ordered Ga0.75Al0.25P (P-43m, cubic), Sn on the Al site (Sn_Al), atomically ordered alloy by HSE → distance from the Sn atom to its nearest neighbour, P (charge +1) 2.48 Å, displacement of the Sn atom from the lattice site (charge +1) 0.00 Å